Calculated properties

- ScRhPtCu in Pmmm: r2SCAN principal EFG component Vzz at the Pt site -15.9 ×10²¹ V/m², η of the EFG at Pt 0.73
- BaYAuSe2S in Cmcm: r²SCAN+rVV10 principal EFG component Vzz at the Au site -5.26 ×10²¹ V/m², η of the EFG at Au 0.63, Au NQCC (absolute value) 69.6 MHz, maximum gold nuclear quadrupole resonance (NQR) frequency 37.1 MHz
- BaRhIrGe2 in I-4m2: r2SCAN principal EFG component Vzz at the Ir site 10.1 ×10²¹ V/m², η of the EFG at Ir 0.00, Ir NQCC (absolute value) 200 MHz, maximum iridium nuclear quadrupole resonance (NQR) frequency 100 MHz
- Pt2HfSn in Cmcm: r2SCAN principal EFG component Vzz at the Pt site 17.4 ×10²¹ V/m², η of the EFG at Pt 0.61, principal EFG component Vzz at the Hf site 19.8 ×10²¹ V/m², η of the EFG at Hf 0.45, Hf NQCC (absolute value) 1616 MHz, maximum hafnium nuclear quadrupole resonance (NQR) frequency 339 MHz
- YIr3B in Pm-3m: r2SCAN principal EFG component Vzz at the Ir site -9.61 ×10²¹ V/m², η of the EFG at Ir 0.00, Ir NQCC (absolute value) 190 MHz, maximum iridium nuclear quadrupole resonance (NQR) frequency 94.8 MHz
- Pd8PtCu2 in C2/m: r2SCAN principal EFG component Vzz at the Pt site 4.89 ×10²¹ V/m², η of the EFG at Pt 0.30
- PrOs2B2 in Fddd: r2SCAN principal EFG component Vzz at the Os site 34.8 ×10²¹ V/m², η of the EFG at Os 0.49, Os NQCC (absolute value) 723 MHz, maximum osmium nuclear quadrupole resonance (NQR) frequency 376 MHz
- Sr2AuSn in P21/m: r2SCAN principal EFG component Vzz at the Au site 36.5 ×10²¹ V/m², η of the EFG at Au 0.76, Au NQCC (absolute value) 483 MHz, maximum gold nuclear quadrupole resonance (NQR) frequency 263 MHz
- CaPtCd in Pnma: r2SCAN principal EFG component Vzz at the Pt site -13.7 ×10²¹ V/m², η of the EFG at Pt 0.95
- Y4MgS2 in Cmcm: r²SCAN+rVV10 principal EFG component Vzz at the Mg site -0.82 ×10²¹ V/m², η of the EFG at Mg 0.15, Mg NQCC (absolute value) 3.95 MHz, maximum magnesium nuclear quadrupole resonance (NQR) frequency 1.18 MHz, principal EFG component Vzz at the S site -0.98 ×10²¹ V/m², η of the EFG at S 0.69
- Cu5Au2Si in I4/mmm: r2SCAN principal EFG component Vzz at the Au site 3.05 ×10²¹ V/m², η of the EFG at Au 0.00, Au NQCC (absolute value) 40.3 MHz, maximum gold nuclear quadrupole resonance (NQR) frequency 20.1 MHz
- La5AuIn2 in Pbam: r2SCAN principal EFG component Vzz at the Au site -10.9 ×10²¹ V/m², η of the EFG at Au 0.74, Au NQCC (absolute value) 144 MHz, maximum gold nuclear quadrupole resonance (NQR) frequency 78.2 MHz